DFT results

Task: estimate the r²SCAN result for TiMo (Pm-3m).
Answer: formation energy per atom -0.01 eV per atom